Calculated properties

Formula & Space group & Theory & Remark & Bulk modulus B [GPa] \\
\hline
Mn$_5$Rh & #189 & PBEsol & - & 310 \\
Ta$_4$ReWMn$_2$ & #25 & r²SCAN & - & 262 \\
Hf$_2$Au$_2$In & #136 & PBEsol & - & 148 \\
Ca$_3$MgO$_4$ & #65 & vdW-DF-cx & - & 117 \\
CoPd$_2$PtSe$_6$ & #148 & HSE06 & - & 69 \\
W$_4$MoS$_6$Te$_4$ & #8 & PET-MAD-S 1.6+D3(BJ) (machine-learned potential) & - & 42 \\
Mo$_2$NbVSe$_8$ & #25 & rVV10 & - & 47 \\
BaMg2Au3 & P4/mmm & r²SCAN & - & 63 \\
La2Ru2SnSi & P4mm & MACE-MPA-0 (machine-learned potential) & - & 59 \\
Na3LiPo4Se4S4 & C222 & PET-MAD-S 1.6 (machine-learned potential) & - & 46 \\
NbSe2IBr & P-1 & rVV10 & - & 27 \\
W2Pd & P4/nmm & r²SCAN & - & 278 \\
Cu$_7$Al$_6$ & #166 & PBEsol & - & 129 \\
TiHf$_8$ & #191 & PET-OMAD-S (machine-learned potential) & - & 103 \\
Sc3Hf3MnSe2 & P-62m & MACE-MPA-0 (machine-learned potential) & doubtful: it relaxed to a cell whose proportions differ from the given one's by over 8% & 90 \\
TaZn$_8$ & #139 & PET-OMat-S (machine-learned potential) & - & 88 \\